Calculated properties

Calculations on Ru(CH2CHCHCH) adsorbed on the Ru (10-15) facet with r²SCAN+rVV10//rev-vdW-DF2 (remark: the same calculation in rev-vdW-DF2 missed its lab check) yield a formation energy w.r.t. Ru(s) + CH4(g) + H2(g) of 2.72 eV.

With ωB97M-V//r²SCAN+rVV10, we obtain for the reaction N-H* + Hf(OtBu)4 → N-Hf(OtBu)3* + tBuOH (Hf(OtBu)4 = tetrakis(tert-butoxo)hafnium) on β-Si3N4(0001) with 6.0 OH and 6.0 NH per nm² (1.50 nm² cell) (remark: r2SCAN+rVV10 missed its lab check on barriers; a higher saddle may lie on the way; the slab has a lower form) a transition-state energy relative to the adsorbed state of 1.70 eV and an energy of the transition state with respect to the separated reactants of 0.51 eV.

With DFT-r2SCAN, we obtain for a Ga atom (bonded to 4 O; 3.00 Å from the defect) at interstitial H (charge -1; as H on metal; nearest metals Zn at 1.6 Å, Zn at 1.8 Å, Ga at 3.0 Å, Zn at 3.4 Å and Zn at 3.4 Å) in amorphous InGaZnO4 (cooled at 3 K/ps) (remark: such values missed their lab check; a learned potential made the glass; usually not the lowest form at this charge; includes a lasting rearrangement of the glass) a ⁷¹Ga C_Q of -19.4 MHz and a η (EFG) of 0.65.

Calculations on ML CuInP2S6 (CuInP2S6 prototype) (relaxed from a polar start, dipole pointing up) with HSE06 on r²SCAN+rVV10 geometries (remark: not checked against measurements; another form is lower than the polar one) yield a calculated electronic band gap of 2.84 eV.

With PBEsol on rescaled r²SCAN geometries (VASP), we obtain for Ni interstitial at the (111) coherent twin boundary in Si in Fd-3m (charge 0) (remark: not checked against measurements) a segregation energy for the most stable site in the planar fault, with negative values meaning binding of -0.381 eV.

Calculations on the aqueous conversion of [MoO2(OH)(H2O)3]⁺ (distorted octahedral, singlet) to [MoO2(OH)(H2O)2]⁺ (trigonal bipyramidal, singlet) (balanced by liquid water) with PBE0-D3(BJ)/SMD//B3LYP-D4 with no outer waters (remark: not checked against measurements) yield a change in standard Gibbs free energy at 25 °C of 16.9 kJ mol⁻¹.

Calculations on InAs (F-43m) at a substitutional Mg doping level of 6.6×10²⁰ cm⁻³ (In-site dopant fraction x = 3.7%) (periodic array of neutral dopants, at the undoped r2SCAN+rVV10 lattice, no spin-orbit coupling) with DFT-r2SCAN (remark: not checked against measurements) yield a carrier group velocity at the Fermi surface divided by that of the pristine host band, corrected for the array's zone folding of 0.96, a spectral weight of the unfolded band at the Fermi surface of 98 %, a Mg contribution to the band at the Fermi level of 0.4 % and a band weight on replaced host atom (undoped, at FS) of 1.0 %.

With B2GP-PLYP-D3(BJ)//ωB97X-D3(BJ), we obtain for the gas-phase dissociative electron attachment e⁻ + InH2(NHtBu) → InH(NHtBu) + H⁻ (remark: not checked against measurements) a 0 K thermochemical threshold energy of 2.44 eV.

With PBE0-D3(BJ)//ωB97X-D3(BJ), we obtain for gaseous MoO2HCl (name: chlorohydridodioxomolybdenum) (remark: not checked against measurements) a vertical ionisation energy (VIE) of 11.85 eV, an adiabatic IP (cation undergoes rearrangement) of 8.74 eV, a vertical electron affinity (VEA) of 1.90 eV, an adiabatic electron affinity of 2.46 eV and a vertical detachment energy (VDE) of the anion of 2.90 eV.

Calculations on the Ir(C2H5)(CO)3* + H* → Ir(CO)3* + C2H6* step on the (110) surface of IrAl with mixed Al/Ir termination with rev-vdW-DF2 yield a length of the breaking Ir-C bond in the transition state of 2.37 Å, a dTS(C-H), forming bond of 1.63 Å, a magnitude of the TS imaginary frequency with the slab atoms held fixed of 794 1/cm, a net Bader charge of the adsorbate at the transition state of -1.09 e and a change in forward activation energy on including zero-point energy of 0.01 eV.

Calculations on the I_Al defect 4.3 Å beneath the Al/Rh-terminated (110) surface of RhAl with rev-vdW-DF2 (remark: this method missed its lab check on pure metals) yield a ΔE for host + HI(g) → host with I replacing one Al + ½ H2(g) + Al(s) of 6.00 eV.

With ωB97M-V/SMD//B3LYP-D4, we obtain for the reaction SiH2(OH)-Si(OH)3 + HF2⁻ (Si-Si cleavage, aqueous, Si cluster model) (3 further explicit waters, etchant at 1 mol/L, associative path) (remark: this method missed its lab check) an electronic energy of the pre-reaction complex with respect to the separated reactants of -65.3 kJ mol⁻¹, an electronic energy of the first transition structure (Si–F formation accompanied by H transfer) measured from the reactants at infinite separation of -17.0 kJ mol⁻¹, a first-intermediate (adduct) electronic energy relative to the free reactants of -80.1 kJ mol⁻¹, a relative electronic energy of TS2 (Si–F bond forming, separated reactants = 0) of -9.9 kJ mol⁻¹, an electronic energy of the second reaction intermediate (adduct) measured from the reactants at infinite separation of -39.4 kJ mol⁻¹ and an electronic energy of the third transition state relative to the separated reactants (Si-Si breaks) of -8.2 kJ/mol.

Calculations on the reaction Ti(N(CH3)2)4* → Ti(N(CH3)2)3* + N(CH3)2* on Si-terminated C54-TiSi2(111) with RPBE//rev-vdW-DF2 (remark: this method puts whole depositions too far uphill) yield a ΔE_rxn (species adsorbed separately) of -0.32 eV.

Calculations on Hg on the Ga site in GaN (in its lowest form at each charge) with DFT-HSE06 (remark: not checked against measurements) yield a ΔE_form at ε_vol = -1.5% (hydrostatic), q = -1, EF at VBM of 188 meV, a ΔE_form at ε_vol = +1.5% (hydrostatic), q = -1, EF at VBM of -184 meV, a strain-induced shift in formation energy under -2% in-plane biaxial strain on (001), q = -1, EF = E_VBM of 287 meV, a strain-induced shift in formation energy under +2% in-plane biaxial strain on (001), q = -1, EF = E_VBM of -445 meV, a formation energy at -1% strain under [100] uniaxial stress relative to the unstrained crystal, charge state -1, energetically most favourable orientation, Fermi level at the valence band maximum of 11 meV and a formation energy at +1% strain under [100] uniaxial stress relative to the unstrained crystal, charge state -1, energetically most favourable orientation, Fermi level at the valence band maximum of -90 meV.

With DFT-HSE06, we obtain for LaPt5 in P6/mmm (r2SCAN structure) a mean Fermi velocity vF of 6.51 ×10⁵ m/s.

With RPBE//rev-vdW-DF2, we obtain for the reaction Nb(N(CH3)2)2* → Nb(CH3NCH2)(N(CH3)2)* + H* on Si-terminated NbSi2(10-12) an intrinsic activation energy of the surface step, from the adsorbed reactant of 1.16 eV.

With transition-state theory on r²SCAN+rVV10, we obtain for an Re adatom on Re(0001) (remark: this method missed its lab check on barriers) a hopping rate per path in the easiest direction at 25 °C of 19000 s⁻¹, a hopping rate per path in the easiest direction at 100 °C of 810000 s⁻¹, a hopping rate per path in the easiest direction at 250 °C of 5.8e+07 s⁻¹ and a hopping rate per path in the easiest direction at 400 °C of 6.2e+08 s⁻¹.

With r²SCAN+rVV10, we obtain for the polar Pca2₁ phase of HfO2 with 3.12 cat.% Ca and compensating vacancies on 1.56% of O sites ((111) film at +1% biaxial strain, one quasi-random Hf31CaO63 cell) an ECN of Ca of 5.9, a mean bond distance of Ca to its bonded neighbours of 2.303 Å, an ECN of Hf of 6.6, a mean bond distance of Hf to its bonded neighbours of 2.134 Å, an ECN of O of 3.4 and a mean bond distance of O to its bonded neighbours of 2.136 Å.

With scalar-relativistic LDA, we obtain for the iron–gold neutral-atom pair in isolation (lowest electronic state found, spin-unrestricted) (remark: unlike r2SCAN's) a net number of unpaired electrons at 0.6 Å of 1, a net number of unpaired electrons at 1.5 Å of 3 and a net number of unpaired electrons at 1.6 Å of 3.

Calculations on a reconstructed, initially bare β-Ga2O3(010) surface with 5.1 HBr/nm² adsorbed (1.37 nm² cell) with r²SCAN+rVV10 (remark: a rebuilt layer, which a real surface needn't reach) yield a mean net atomic charge (Bader) before modification, surface Ga that gains 1 added Br neighbors of 1.93 e, a mean atoms-in-molecules (AIM) Bader charge after the modification for surface Ga having 1 added Br in its coordination shell of 1.85 e, a pre-modification average Ga–O back-bond distance (bonds that remain unbroken) at surface Ga sites that bind 1 added Br of 1.978 Å and an average length of the unbroken Ga–O back bonds after surface modification, for surface Ga atoms with 1 added Br attached of 1.918 Å.

With DFT-r2SCAN, we obtain for Si-site Sn at the (110) twin boundary in NiSi (MnP structure type) (one solute atom per 0.68 nm²) (remark: not checked against measurements; the fracture surfaces are metastable) a Rice-Wang change in work of separation per solute atom, solute left in its as-cleaved position (negative if embrittling) of -1.39 eV, a segregation-induced change in ideal work of fracture per unit area, solute staying at its as-cleaved site of -0.33 J m⁻² and a free-surface segregation energy ΔE_seg^FS in NiSi, relative to the solute on a substitutional bulk site, with the solute where cleavage leaves it (negative = segregation favored) of -1.51 eV.

With DFT-HSE06, we obtain for W_Ga with added H near the a-Al2O3/a-InGa3Zn2O8 interface (6.3 Å into the amorphous InGa3Zn2O8 from interface 1) (remark: one site in one model; the glass itself may hold the carrier; includes a wider rearrangement of the stack; an unsure charge correction; this method missed its lab check) an ε(+4/+3) − E_VBM, a-InGa3Zn2O8 of 2.45 eV.

Calculations on the gas-phase reaction [Mo(OMe)4]2 → 2 Mo(OMe)4 with ωB97M-V//PBE0-D3(BJ) (remark: not checked against measurements; spin-contaminated; a ground state's spin is unsure) yield an enthalpy of dissociation at 298 K of 190.1 kJ mol⁻¹, a reaction Gibbs free energy at 298 K and 1 bar of 129 kJ mol⁻¹, a reaction Gibbs free energy at 500 K and 1 bar of 91 kJ mol⁻¹ and a reaction Gibbs free energy at 700 K and 1 bar of 55 kJ mol⁻¹.

With r²SCAN+rVV10, we obtain for the reaction SiH3Cl(g) → SiH2Cl* + H* (dissociative adsorption) at the two atoms of one dimer (bare Ge and bare Ge) on clean Si(001)-2×1 (2.36 nm² cell) (remark: not checked against measurements) a reactant adsorption energy (negative if bound) of -0.46 eV and an E_rxn (product vs. separated reactants) of -1.72 eV.